crystal	symmetry	system	theory	remark	result
CTe₁₄	R-3m, no. 166	-	r2SCAN-L	-	hole eff. mass (directional harmonic avg.) 1.144 mₑ
KCdInCl6	P312	-	PET-MAD-S 1.6+D3(BJ) (machine-learned potential)	-	bulk elastic modulus 20 GPa
MgLi₂SiS₄	I-4, no. 82	-	PBEsol	-	calculated E_gap 3.31 eV
C₇H₃F₂As	P2₁/m, no. 11	-	vdW-DF2	-	me* 3.27 mₑ
C8H12S4	P-1	-	LDA	-	calculated lowest direct bandgap 1.456 eV
VOBr2	Immm	spins ferromagnetic	LDA	doubtful: it includes the strain energy of another functional's geometry	heat of formation -1.92 eV/atom
C₁₄H₁₀As₄	P-1, no. 2	-	revPBE0	-	calculated lowest direct bandgap 2.348 eV
Pd₉Fe₂Mg	I4/mmm, no. 139	I4/mmm-ordered, unlike-pair fraction 67%	MACE-MPA-0 (machine-learned potential)	-	polycrystalline shear wave velocity 2.529 km/s; elastic-constant Debye temperature TD 340.5 K
CrSb₂Se₆	R3, no. 146	-	r2SCAN+rVV10	-	density of states N(E) averaged over approximately EF ± 0.2 eV 0.318 states/eV per atom; spin polarisation near the Fermi level -1.84 %; largest local magnetic moment (spin contribution) 2.943 μ_B
Hf₃ScC₂O₂	P3m1, no. 156	-	MACE-MPA-0 (machine-learned potential)	without LO-TO splitting	highest-frequency Γ mode without LO–TO splitting 467 cm-1
ScCuGa2	Cmcm	-	HSE06	-	heat of formation -0.52 eV/atom
Zn₂HgMg₂S₅	I-4m2, no. 119	-	PET-OMat-S+D3(BJ) (machine-learned potential)	-	heat of formation -0.98 eV/atom